Calculated properties

Q: What does HSE12s give for Zr2InN (R-3m)?
A: The electronic density of states near the Fermi level (within about 0.2 eV) is 0.377 states/eV per atom and the mean carrier speed at the Fermi energy is 4.536 10⁵ m/s.

Q: What does HSE06 give for the (001) surface of RhCo3Ni2Al6 (C2/m) (18.3 Å film)?
A: The net magnetic moment μ is 0.31 μB/atom.

Task: estimate the r²SCAN result for Ca2MgZn3 (R-3m).
Answer: electronic density of states near the Fermi level (within about 0.4 eV) 0.547 states/eV per atom

Task: estimate the vdW-DF3-opt1 result for HfO<sub>4</sub>Zn<sub>2</sub> (C2/m, monoclinic).
Answer: calculated widest gap in the density of states around E<sub>F</sub> 2.780 eV and calculated ε(lowest unoccupied) − ε(highest occupied) 2.780 eV